Computed values

crystal; space group; case; method; remark; result
crystalline InAs (F-43m) containing 6.25 Cl_As impurities per hundred As sites (1.1×10²¹ cm⁻³); -; periodic array of neutral dopants, at the undoped r2SCAN+rVV10 lattice, site symmetry mm2, no spin-orbit coupling; TASK on r²SCAN geometries; "not checked against measurements; the host is distorted throughout the cell"; "calculated centre of gravity of the impurity band in the band gap above the top of the valence band 0.07 eV; calculated lower edge of the in-gap impurity band relative to the VBM -0.16 eV; calculated maximum energy of the in-gap impurity band (IB), referenced to Ev 0.20 eV; fractional occupation of the impurity band in the band gap 100 %; Cl site-projected character of the impurity band (IB) within the bandgap 7 %; contribution from the neighbours of Cl to the impurity band in the band gap 30 %"
a-In-Zn-O (cation ratio In:Zn = 2:1); -; "In atom (bonded to 6 O; 2.71 Å from the defect) at interstitial H (charge -1; as a hydroxyl; nearest metals Zn at 2.4 Å, Zn at 2.6 Å, In at 2.7 Å, In at 2.8 Å and In at 2.8 Å)"; DFT (r2SCAN); "not checked against measurements; a learned potential made the glass; it may ionize in a larger cell; metals trap two of the electrons, and in HSE06 such forms are almost never as stable as charge +1; without the cell's charged background, about 0.2 eV higher per unit of positive charge; with the core hole its sign may differ"; "initial-state In 1s core-level shift (CLS) from the mean In binding energy in the defect-free film -0.12 eV; initial-state ΔBE(In 1s) vs. the same atom without the defect 0.28 eV"
Al(CH3)BrCl* → Al(CH3)Cl* + Br* over the clean Al-terminated D023-ZrAl3(110) surface; -; -; RPBE//rev-vdW-DF2; -; "barrier height from the adsorbed reactant to the transition state 0.05 eV; transition-state energy referenced to the vapour-phase reactant -1.09 eV"
Ti2AlC; P63/mmc; Li diffusion by exchange with a vacancy, substituting for Al, as a complex with a vacant Al site; DFT (r2SCAN); a structure wasn't relaxed in its final electronic state; "Bader charge of Li in the lowest-energy configuration 0.83 e; magnetic moment of Li in the lowest-energy state 0.14 μ_B; ground-state relaxation volume 2.7 Å³; shortest Li-Ti distance in the lowest-energy state 2.88 Å; shortest Li-Al distance in the lowest-energy state 2.95 Å"
RuCp2 adsorbed on Ru(10-15) precovered with 8.9 NH per nm²; -; slab cell with a surface area of 1.69 nm²; optB88-vdW//rev-vdW-DF2; "the same calculation in rev-vdW-DF2 missed its lab check on clean surfaces; an adsorbed state may be short-lived; it binds differently on the clean surface"; ΔE_ads relative to the clean surface (positive = weaker adsorption) 2.26 eV
c-BN; -; vanadium-on-B substitution; DFT (r2SCAN); -; V site-projected magnetic moment inside the PAW augmentation sphere, defect charge -1 2.26 μ_B
a free-standing (110) film of 6 cation layers cut from rutile (P42/mnm) TiO2; -; 2×1 cell, bare, doped with 2 Sc for Ti and 1 O vacancy per 38 Å² cell, dopants in the second cation layer; LDA on r²SCAN+rVV10 geometries; not checked against measurements; "solution energy (taking up bixbyite Sc2O3 and giving off rutile TiO2) 0.862 eV per Sc; change in E_vac(dopant side) − E_vac(far side) due to doping -0.38 eV"
rhombohedral YOF; R-3m; P_O defect; DFT (r2SCAN); -; Bader charge on P for defect charge state q = +7 3.90 e
the product complex of the gas-phase protolysis HfF3I + HI → HfF2I2 + HF; -; singlet; ωB97M-V//ωB97X-D3(BJ); not checked against measurements; ΔH(298 K) relative to separated reactants 7.3 kJ mol⁻¹
a-Ga-Zn-O (cation ratio Ga:Zn = 5:1); -; "O atom (neighbours Ga at 1.83 Å (which has 5 O), Ga at 1.90 Å (4 O), Zn at 1.99 Å (4 O); 1.79 Å from the defect) at an O vacancy with one H 3.9 Å away (charge -1; as H on metal; the missing O was bonded to 2 Ga and 2 Zn; the metals nearest to the vacant site are Ga at 1.4 Å, Ga at 1.7 Å, Ga at 2.1 Å, Ga at 3.0 Å and Ga at 3.6 Å)"; r²SCAN ΔSCF; "not checked against measurements; a learned potential made the glass; metals trap two of the electrons; without the cell's charged background, about 0.2 eV higher per unit of positive charge"; O 1s binding energy relative to the average for oxygen in the defect-free film -1.13 eV
fluorine-passivated germanium (001) surface with 2×1 periodicity; -; "reaction H2(g) + F* → H* + HF(g) (exchange with a surface group; the two bonds swap partners) at a surface Ge atom, in-plane supercell area 2.56 nm²"; transition-state theory on ωB97M-V//r²SCAN+rVV10; not checked against measurements; "lg(r/s⁻¹) per free surface site, gas → TS, 1 Torr, 300 °C -9.7; lg(r/s⁻¹) per free surface site, gas → TS, 1 Torr, 400 °C -7.6; lg(r/s⁻¹) per free surface site, gas → TS, 1 Torr, 500 °C -6.1"
galena (PbS); -; Br_S defect; r²SCAN+rVV10 with HSE06 band edges + a hydrogenic model with r²SCAN's band mass; "spin-orbit coupling matters here, and is left out; this method missed its lab check"; "(0/+) defect level above the top of the valence band 0.80 eV; (0/+) defect level below the bottom of the conduction band 0.00 eV"